First-principles data

rev-vdW-DF2 gives Bi3SbSe8 in P1 a formation energy referenced to the C2/m phases of SbSe2 and BiSe2 of 0.705 meV per atom.
r2SCANh gives BiSb3Se8 in P1 (remark: doubtful: it includes the strain energy of another functional's geometry) a formation energy referenced to the C2/m phases of SbSe2 and BiSe2 of 1.229 meV per atom.